Computed values

r2SCAN predicts that electron self-trapping in OSZn₂ in I4̄2d (remark: no self-trapped carrier was found) has a trapping energy of 0.00 eV.
r2SCAN with HSE06 band edges gives Na_Ta in NaO₈Ta₃ in Ibam (site 8j at 0.24 0.26 0) a zero phonon line (electron capture at charge 0) of 2.46 eV, a relaxation energy (electron capture at charge 0) of 0.99 eV, a mean phonon energy (electron capture at charge 0) of 74 meV, a lower bound on the Huang Rhys factor (electron capture at charge 0) of 13.4, a classical barrier to nonradiative capture (electron capture at charge 0) of 0.56 eV and an emission peak if radiative (electron capture at charge 0) of 1.48 eV.
r2SCAN predicts that the (201̄) Ni₅Sb₂ surface in C2/m (NiSb-terminated, with Ni₃Sb beneath) has a surface energy of 1.10 J/m².
HSE06 predicts that the (Y_Zr + Cl_O) complex in baddeleyite (O₂Zr) (remark: the host may rearrange around Cl_O(+3); the host may rearrange around Y_Zr(+1)) has a binding energy (positive if they attract) (Cl_O(+3) + Y_Zr(+1) → Cl_O–Y_Zr(+4)) of 0.75 eV.
r2SCAN+rVV10 with HSE06 band edges predicts that Hg vacancy in Rb2Hg2SnTe4 in C2/m (in the growth that favours it most) (remark: further charges may be stable) has a formation energy with Fermi level at valence band top (charge +2) of 0.91 eV and a formation energy with Fermi level at valence band top (charge -2) of 0.95 eV.
r2SCAN gives the (201̄) O₁₃V₆ surface in C2/m (terminated by a half-occupied layer of O, with V beneath) an outer atoms move out from slab middle (O) of 0.27 Å.
HSE06 predicts that the (Hᵢ + Fᵢ) complex in monoclinic HfO₂ in P2₁/c (remark: F_i–H_i can rearrange into a lower defect; F_i can rearrange into a lower defect) has a binding energy (positive if they attract) (Fermi level at mid-gap) of 0.70 eV and a binding energy (positive if they attract) (Fermi level at the conduction band's bottom) of -0.08 eV.
r2SCAN+rVV10 with HSE06 band edges gives v_Sb in ordered In₀.₅Al₀.₅Sb in P4̄m2 (remark: further charges may be stable) a zero phonon line (electron capture at charge +1) of 0.67 eV, a relaxation energy (electron capture at charge +1) of 0.27 eV, a mean phonon energy (electron capture at charge +1) of 9 meV, a lower bound on the Huang Rhys factor (electron capture at charge +1) of 31.2, a classical barrier to nonradiative capture (electron capture at charge +1) of 0.14 eV and an emission peak if radiative (electron capture at charge +1) of 0.39 eV.
r2SCAN gives the (101̄0) Ba₆Cl₂O₁₂PtRu₂ surface in P3̄m1 (Ba₃OCl-terminated, with O beneath) an outer atoms move out from slab middle (O) of 0.06 Å and an outer atoms move out from slab middle (Cl) of -0.25 Å.
r2SCAN with HSE06 band edges predicts that v_O in O₃SnSr in Imma (site 8g at 0.25 0.04 0.25) (remark: further charges may be stable; The perfect crystal gains by a distortion that a defect or a carrier set off in another calculation, so it is probably unstable at 0 K, and these numbers are for the undistorted form) has a unpaired electrons (charge +2) of 0.00, a unpaired electrons (charge +1) of 1 and a unpaired electrons (charge 0) of 0.00.
r2SCAN+rVV10 predicts that the (110) ordered In₀.₈₇₅Al₀.₁₂₅Sb surface in F4̄3m (In₃AlSb₄-terminated, with In₄Sb₄ beneath and, on the other side, In₄Sb₄-terminated, with In₃AlSb₄ beneath) has a mean surface energy of 0.57 J/m² and a mean tensile surface stress averaged over directions of 0.5 N/m.
r2SCAN+rVV10 with HSE06 band edges predicts that Mg_La in LaPS₄ in I4₁/acd (site 8a at 0 0.25 0.38) has a transition level above valence band (0/-1) of 1.01 eV and a transition level below conduction band (0/-1) of 2.53 eV.
r2SCAN gives the (100) InPd₂Pr₂ surface in P4/mbm (terminated by a half-occupied layer of In, with Pd beneath) a work function of 3.70 eV.
r2SCAN with HSE06 band edges gives Na_Sr in rock-salt OSr (in the growth that favours it most) (remark: further charges may be stable) a formation energy with Fermi level in mid gap of -0.59 eV.
r2SCAN+U gives the (100) surface of NaDyNiWO6 in P21 (ending in O over O, O and Dy) a surface energy of 1.27 J/m².
HSE06 predicts that a random solid solution of InP₀.₉₆₇N₀.₀₃₃ in P6₃mc has a calculated band gap with spin-orbit coupling of 1.23 eV and a calculated gap bowing of 6.51 eV.